* Hf3TiS4Se4, nanosheet: LDA conduction band minimum below the vacuum level 5.64 eV
* Pt4Cu5Al (No. 2), (100) face, film 8.4 angstroms in thickness: HSE06 calculated band gap 0.00 eV
* LiLa2FeO6 (No. 148): GW (G0W0@HSE06) (remark: not the ground state) calculated largest energy gap near the Fermi level 3.306 eV, calculated occupied-unoccupied gap 3.306 eV
* SmMoO4 (No. 141): r2SCAN calculated band gap 0.00 eV
* Cs2Fe4Sb3P (Amm2): PBEsol (remark: doubtful: the cell and its end members may not have kept one structure) mixing enthalpy with respect to I4/mmm CsFe2P2 and I4/mmm CsFe2Sb2 46.93 meV per atom
* Zr4NiS8 (No. 12), neutral vacancy on the S sublattice (site 3 of 3), supercell of 26 atoms: HSE06 density of states within about 0.4 eV of the Fermi energy 0.304 states/eV per atom
* BaTiAsPO8 (P3): SevenNet-l3i5 (machine-learned potential) polycrystalline shear wave velocity 2.616 km s⁻¹, Debye temperature (elastic) 352.7 K
* V3Cr5 (No. 229), Ni incorporated on the Cr sublattice (next to 8 Cr), 1 out of 20: r2SCAN density of states within about 0.4 eV of the Fermi energy 0.777 states/eV per atom
* Ti3Se4 (P63/m), N substituting for Se (6-fold site), 12.5% N: PBEsol density of states within about 0.4 eV of the Fermi energy 0.604 states/eV per atom
* Fe5Co6Al (No. 12): PBEsol cell volume per atom 11.1 A^3/atom
* Ti2Mo3 (No. 166), (11-20) face, film 8.8 angstroms in thickness: BEEF-vdW work function φ 4.70 eV
* TiS (No. 187), Te incorporated on the S sublattice, 1 out of 27: SevenNet-0 (machine-learned potential) substitution energy E_sub 2.39 eV
* CsMnBr3 (P63/mmc): r2SCAN+SOC (remark: not the ground state) maximum atom-resolved spin moment 4.504 μ_B, largest orbital moment magnitude on any atom 0.006 μ_B [expt.: ordered moment = 3.5 μB (CsNiCl3 type, for Mn, 4.5 K)]
* Sc4Ir2In (No. 166), neutral vacancy on the Sc sublattice (10-fold site), relative to the pure elements, supercell of 49 atoms: PBEsol formation energy 1.95 eV
* CaPd2Ag4 (No. 139): r2SCAN density of states within about 0.4 eV of the Fermi energy 0.309 states/eV per atom
* D019 WIr3, Au incorporated on the Ir sublattice, 1 out of 18: HSE06 substitution energy E_sub 2.19 eV
* Ca2ScBiO6 (No. 14), As incorporated on the Bi sublattice, 1 out of 4: HISS calculated largest energy gap near the Fermi level 4.390 eV, calculated occupied-unoccupied gap 4.390 eV
* Zr3NiCu2Al3 (No. 189), (10-10) face, film 16.9 angstroms in thickness: r2SCAN calculated band gap 0.00 eV
* TiWP2 (No. 164), neutral Ti self-interstitial, supercell of 36 atoms: r2SCAN+SOC density of states within about 0.4 eV of the Fermi energy 0.444 states/eV per atom
* TlHF2, film, in (100) orientation,, thickness ≈ 9 Å, indices referred to the ordered cell: sX-LDA calculated band gap 4.33 eV
* Ti2Au (I4/mmm), (001) surface, 5.6 Å film: PBEsol density of states within about 0.2 eV of the Fermi energy 2.442 states/eV per atom
* Yb2InGe2 (No. 127): r2SCAN+SOC (remark: doubtful: the average over energy may be far from the value at the Fermi level itself, and can even change the other way) density of states within about 0.4 eV of the Fermi energy 3.896 states/eV per atom
* Cs2CaCd2S4 (No. 12): r2SCAN hole eff. mass (directional harmonic avg.) 0.940 mₑ
* CoO8Cl2 (No. 148), nanosheet, 2-layer-thick film: HISS hole eff. mass (directional harmonic avg.) 3.295 mₑ, maximum atom-resolved spin moment 2.740 μ_B